formula & symmetry & system & functional & remark & result \\
\hline
cubic SeZn & - & Sb incorporated on the Se sublattice, charge -1, no free-carrier scattering, 1e20 defects/cm³ & HSE06 (partly with r²SCAN force constants) + T-matrix and Boltzmann transport & the same calculation in r2SCAN missed its lab check on dopants that give free carriers; the change in the bonds probably reaches beyond the atoms calculated & κ$_{lat}$ at 300 K with the defects modeled as pure mass disorder 16.6 W/m·K \\
baddeleyite-type HfO$_2$ & - & Au incorporated on the Hf sublattice, charge -3, Au relaxed off the site, like an interstitial beside a vacancy, no free-carrier scattering, 1e20 defects/cm³, averaged over directions & HSE06 (partly with r²SCAN force constants) + T-matrix and Boltzmann transport & the same calculation in r2SCAN missed its lab check on dopants that give free carriers; the host's anharmonic force constants fit less well than usual & κ$_{lat}$ at 300 K with the defects modeled as pure mass disorder 13.0 W/m·K \\
wurtzite BeO & - & La incorporated on the Be sublattice, charge +1, no free-carrier scattering, 1e20 defects/cm³, averaged over directions & HSE06 (partly with r²SCAN force constants) + T-matrix and Boltzmann transport & the same calculation in r2SCAN missed its lab check on dopants that give free carriers & κ$_{lat}$ at 300 K with the defects modeled as pure mass disorder 190 W/m·K \\
MgO & Fm-3m & B on O's site, neutral, 3 unpaired electrons & PBEsol (partly with r²SCAN force constants) + T-matrix and Boltzmann transport & the same calculation in r2SCAN missed its lab check; leaves out scattering by the defect's spin or reorientation & lattice thermal conductivity (LTC) with 1 × 10^17 defects/cm^3 at T = 300 K 54.2 W/m·K; κ$_{lat}$(300 K) at a defect concentration of 1×10¹⁸ cm⁻³ 54.1 W/m·K; κ$_L$ at 300 K with 1 × 10¹⁹ defects/cm³ 53.1 W/m·K; phonon thermal conductivity at 300 K and a defect density of 1 × 10²⁰ cm⁻³ 45.9 W/m·K; lattice thermal conductivity (LTC) with 1 × 10^21 defects/cm^3 at T = 300 K 27.8 W/m·K \\
diamond cubic Si & Fd-3m, cubic & substitutional Rh, neutral, 1 unpaired electron, 1e20 defects/cm³ & HSE06 (partly with r²SCAN force constants) + T-matrix and Boltzmann transport & the same calculation in r2SCAN missed its lab check; leaves out scattering by the defect's spin or reorientation; rough, as its electronic state depends on the k-points & κ$_{lat}$ at 300 K with the defects modeled as pure mass disorder 87.6 W/m·K; lattice thermal conductivity at 300 K with defect scattering from force-constant changes only 54.3 W/m·K \\
wurtzite GaN & P63mc & B on N's site, charge -1, 1 unpaired electron, no free-carrier scattering, 1e20 defects/cm³, averaged over directions & r²SCAN + T-matrix and Boltzmann transport & this method missed its lab check on dopants that give free carriers; leaves out scattering by the defect's spin or reorientation; the change in the bonds probably reaches beyond the atoms calculated & κ$_{lat}$ at 300 K with the defects modeled as pure mass disorder 240 W/m·K \\
beta-N$_4$Si$_3$ & - & C incorporated on the N sublattice, 2c (on the threefold axis) N site, charge +1, C relaxed off the site, no free-carrier scattering, 1e20 defects/cm³ & PBEsol (partly with r²SCAN force constants) + T-matrix and Boltzmann transport & the same calculation in r2SCAN missed its lab check on dopants that give free carriers; the defect's scattering is probably a little low; this method makes the pure crystal's conductivity far too high & κ$_{lat}$ perpendicular to c at 300 K 84.2 W/m·K; phonon thermal conductivity parallel to the c-axis at T = 300 K 168 W/m·K \\
monoclinic Ga$_2$O$_3$ & - & S incorporated on the O sublattice, threefold (two octahedral Ga neighbors) O site, charge +2, S relaxed off the site, no free-carrier scattering, 1e20 defects/cm³, averaged over directions & PBEsol (partly with r²SCAN force constants) + T-matrix and Boltzmann transport & the same calculation in r2SCAN missed its lab check on dopants that give free carriers; the defect's scattering is probably a little low & lattice thermal conductivity at 300 K with defect scattering from force-constant changes only 13.5 W/m·K \\
4H-CSi & - & Ta incorporated on the C sublattice, 4H polytype, quasi-cubic (k) C site, charge +2, 1 unpaired electron, Ta relaxed off the site, no free-carrier scattering, 1e20 defects/cm³ & r²SCAN + T-matrix and Boltzmann transport & this method missed its lab check on dopants that give free carriers; the defect's scattering is probably a little low; leaves out scattering by the defect's spin or reorientation & κ$_{lat}$ perpendicular to c at 300 K 95.3 W/m·K; phonon thermal conductivity parallel to the c-axis at T = 300 K 90.7 W/m·K \\
wurtzite InN & - & La incorporated on the In sublattice, neutral, averaged over directions & PBEsol (partly with r²SCAN force constants) + T-matrix and Boltzmann transport & the same calculation in r2SCAN missed its lab check; the host's gap nearly or wholly closes in this functional & lattice thermal conductivity (LTC) with 1 × 10^17 defects/cm^3 at T = 300 K 112 W/m·K; κ$_{lat}$(300 K) at a defect concentration of 1×10¹⁸ cm⁻³ 111 W/m·K; κ$_L$ at 300 K with 1 × 10¹⁹ defects/cm³ 100 W/m·K; phonon thermal conductivity at 300 K and a defect density of 1 × 10²⁰ cm⁻³ 64.7 W/m·K; lattice thermal conductivity (LTC) with 1 × 10^21 defects/cm^3 at T = 300 K 23.0 W/m·K \\
zincite (OZn) & - & Ag incorporated on the Zn sublattice, charge -1, no free-carrier scattering, averaged over directions & PBEsol (partly with r²SCAN force constants) + T-matrix and Boltzmann transport & the same calculation in r2SCAN missed its lab check on dopants that give free carriers; the defect's scattering is probably a little low; rough, as an atom is too loosely held to be harmonic & lattice thermal conductivity (LTC) with 1 × 10^17 defects/cm^3 at T = 300 K 46.3 W/m·K; κ$_{lat}$(300 K) at a defect concentration of 1×10¹⁸ cm⁻³ 45.5 W/m·K; κ$_L$ at 300 K with 1 × 10¹⁹ defects/cm³ 40.6 W/m·K; phonon thermal conductivity at 300 K and a defect density of 1 × 10²⁰ cm⁻³ 25.0 W/m·K; lattice thermal conductivity (LTC) with 1 × 10^21 defects/cm^3 at T = 300 K 8.78 W/m·K \\
rutile O$_2$Sn & - & C incorporated on the O sublattice, charge -1, 1 unpaired electron, no free-carrier scattering, 1e20 defects/cm³, averaged over directions & r²SCAN + T-matrix and Boltzmann transport & this method missed its lab check on dopants that give free carriers; the defect's scattering is probably a little low; leaves out scattering by the defect's spin or reorientation & κ$_{lat}$ at 300 K with boundary scattering (L = 20 nm) 11.2 W/m·K; κ$_{lat}$ at 300 K with boundary scattering (L = 100 nm) 21.4 W/m·K; κ$_{lat}$ at 300 K with boundary scattering (L = 1000 nm) 33.9 W/m·K \\
BN & F-43m & Fe on B's site, charge -2, 3 unpaired electrons, no free-carrier scattering, 1e20 defects/cm³ & HSE06 (partly with r²SCAN force constants) + T-matrix and Boltzmann transport & the same calculation in r2SCAN missed its lab check on dopants that give free carriers; leaves out scattering by the defect's spin or reorientation; from a small supercell, whose images affect the defect strongly & κ$_{lat}$ at 300 K with the defects modeled as pure mass disorder 407 W/m·K \\
zinc-blende BP & F-43m & interstitial Co, charge +1, 2 unpaired electrons, no free-carrier scattering, 1e20 defects/cm³ & r²SCAN + T-matrix and Boltzmann transport & this method missed its lab check on dopants that give free carriers; leaves out scattering by the defect's spin or reorientation & lattice thermal conductivity at 300 K with defect scattering from force-constant changes only (defect mass neglected) 333 W/m·K \\
rhombohedral GaInO$_4$Zn & R3m, rhombohedral & Ag incorporated on the In sublattice, ordered model, neutral, 2 unpaired electrons, 1e20 defects/cm³, averaged over directions & PBEsol (partly with r²SCAN force constants) + T-matrix and Boltzmann transport & the same calculation in r2SCAN missed its lab check; leaves out scattering by the defect's spin or reorientation; the change in the bonds probably reaches beyond the atoms calculated; the real, disordered material conducts heat much less well & κ$_{lat}$ at 300 K with the defects modeled as pure mass disorder 22.7 W/m·K; lattice thermal conductivity at 300 K with defect scattering from force-constant changes only 21.7 W/m·K \\
cubic GaSb & - & Mn incorporated on the Ga sublattice, charge -1, 5 unpaired electrons, no free-carrier scattering, 1e20 defects/cm³ & r²SCAN + T-matrix and Boltzmann transport & this method missed its lab check on dopants that give free carriers; leaves out scattering by the defect's spin or reorientation & κ$_{lat}$ at 300 K with the defects modeled as pure mass disorder 35.7 W/m·K \\